Calculated properties

Ag2 In2 Si1 [Cm, monoclinic], P = 4 GPa | DFT-PBEsol | cell parameter a: 9.483 Å | unit-cell edge length b: 4.129 Å | cell parameter along the c axis: 6.661 Å | ρ: 8.551 g/cm³ | mean nearest-neighbor separation: 2.851 Å | shortest In–X distance (X in the first shell): 2.878 Å
Bi4 Br1 Cl3 O4 [Amm2, orthorhombic] | PBE+D3(BJ) | cell parameter a: 3.914 Å | unit-cell edge length b: 7.827 Å | cell parameter along the c axis: 15.07 Å | ρ: 7.812 g/cm³ | mean nearest-neighbor separation: 2.581 Å | shortest Cl–X distance (X in the first shell): 3.047 Å
Ge4SSe2Te [Pm], Pm order with 67% unlike pairs | r²SCAN+rVV10 | cell parameter a: 4.569 Å | unit-cell edge length b: 3.850 Å | cell parameter along the c axis: 11.02 Å | ρ: 5.212 g/cm³ | mean nearest-neighbor separation: 2.527 Å
Ir2Si [P63/mmc] | DFT-r2SCAN | cell parameter a: 4.163 Å | cell parameter along the c axis: 5.461 Å | ρ: 16.72 g/cm³ | mean nearest-neighbor separation: 2.512 Å | shortest Si–X distance (X in the first shell): 2.403 Å | first-shell Si bond distance (max.): 2.403 Å; vs observed: Ir2Si (Pnma): density = 17.066 g/cm³ (X-ray)